Within transition-state theory on rev-vdW-DF2//r2SCAN+rVV10, the reaction NiCp2 → C10H9Ni* + H* (by C-H scission, with the H going to the surface's N; NiCp2 = bis(cyclopentadienyl)nickel) on bare TiN(100) (1.16 nm² cell, gas at 10 Pa) (remark: this method missed its lab check on sticking probabilities; a higher saddle may lie on the way; a lower path may exist; the adsorbed molecule has a nearly broken bond; the product can fall back, so it assumes a further step that takes 1 s; with estimated vibrations) is found to have a log10 of the net rate per site in s⁻¹ at 150 °C, ignoring competing reactions of -10.4, a log10 of the net rate per site in s⁻¹ at 250 °C, ignoring competing reactions of -8.4, a log10 of the net rate per site in s⁻¹ at 350 °C, ignoring competing reactions of -7.1 and a log10 of the net rate per site in s⁻¹ at 450 °C, ignoring competing reactions of -6.2.
The reaction [C2H5O]* + Hf(MeCp)2Me(OMe) → Me* + [C2H5O]Hf(MeCp)2(OMe) (Hf(MeCp)2Me(OMe) = methoxo(methyl)bis(methylcyclopentadienyl)hafnium) at a full inhibitor layer of ethanol (bound by EtOH + OH* → C2H5O* + H2O; 5.9 per nm²), less one molecule per cell, on amorphous HfO2 with 6.7×10¹⁴ OH/cm² (1.19 nm² slab cell, gas phase at 10 Pa) was studied in transition-state theory on optB88-vdW//r2SCAN+rVV10 (remark: not checked against measurements; from a constrained structure, not a true saddle; one patch of a glass that a learned potential made; with estimated vibrations), where its log10 of the net rate per site in s⁻¹ at 150 °C, ignoring competing reactions equals -25.3, its log10 of the net rate per site in s⁻¹ at 250 °C, ignoring competing reactions equals -21.2 and its log10 of the net rate per site in s⁻¹ at 350 °C, ignoring competing reactions equals -18.5.
Within transition-state theory on r2SCAN+rVV10, the reaction HfI4 → HfI4* (between the inhibitors) at a full inhibitor layer of (dimethylamino)trimethylsilane (bound by SiMe3(NMe2) → SiC5H14N* + ½ H2; 2.0 per nm²) on bare W(110) (1.48 nm² cell, gas at 10 Pa) (remark: not checked against measurements; from a constrained structure, not a true saddle; other bonds change too; the inhibitors move aside, over an unknown barrier; the top may be a constrained point on the way into the layer; with estimated vibrations) is found to have a log10 of the net rate per site in s⁻¹ at 150 °C, ignoring competing reactions of 1.5, a log10 of the net rate per site in s⁻¹ at 250 °C, ignoring competing reactions of 0.9 and a log10 of the net rate per site in s⁻¹ at 350 °C, ignoring competing reactions of 0.5.
Within transition-state theory on rev-vdW-DF2//r2SCAN+rVV10, the reaction RuCpEt(CO)2 → Ru(C5H5)Et(CO)* + CO* (RuCpEt(CO)2 = dicarbonyl(cyclopentadienyl)(ethyl)ruthenium) at a full inhibitor layer of acetylacetone (enol) (bound by Hacac → C5H7O2* + ½ H2; 2.5 per nm²), less one molecule per cell, on bare (0001) face of ruthenium (1.57 nm² slab cell, gas phase at 10 Pa) (remark: not checked against measurements; from a constrained structure, not a true saddle; the product can fall back, so it assumes a further step that takes 1 s; the top may be a constrained point on the way into the layer; with estimated vibrations) is found to have a log10 of the net rate per site in s⁻¹ at 150 °C, ignoring competing reactions of -3.1.
Within transition-state theory on rev-vdW-DF2//r2SCAN+rVV10, the reaction MoOCl4 → MoOCl4* (with its Mo=O added across a bond of the surface's Si, which opens) on a-SiO2 surface covered with fluorine at 4.1 atoms/nm² (1.45 nm² slab cell, gas phase at 10 Pa) (remark: this method missed its lab check on sticking probabilities; a higher saddle may lie on the way; one patch of a glass that a learned potential made; the product can fall back, so it assumes a further step that takes 1 s; the slab has a lower form; with estimated vibrations) is found to have a log10 of the net rate per site in s⁻¹ at 150 °C, ignoring competing reactions of -14.7, a log10 of the net rate per site in s⁻¹ at 250 °C, ignoring competing reactions of -14.6, a log10 of the net rate per site in s⁻¹ at 350 °C, ignoring competing reactions of -14.5 and a log10 of the net rate per site in s⁻¹ at 450 °C, ignoring competing reactions of -14.4.
The reaction [C5HF6O2]* + Ru(tmm)(CO)3 → [C5HF6O2]Ru(tmm)(CO)2* + CO (Ru(tmm)(CO)3 = tricarbonyl(trimethylenemethane)ruthenium) at a full inhibitor layer of hexafluoroacetylacetone (enol) (bound by Hhfac → C5HO2F6* + ½ H2; 2.7 per nm²) on bare (111) face of copper (1.48 nm² slab cell, gas phase at 10 Pa) was studied in transition-state theory on optB88-vdW//r2SCAN+rVV10 (remark: not checked against measurements; an unconfirmed saddle; the separated products may be too high; with estimated vibrations), where its log10 of the net rate per site in s⁻¹ at 150 °C, ignoring competing reactions equals -22.3, its log10 of the net rate per site in s⁻¹ at 250 °C, ignoring competing reactions equals -18.3 and its log10 of the net rate per site in s⁻¹ at 350 °C, ignoring competing reactions equals -15.5.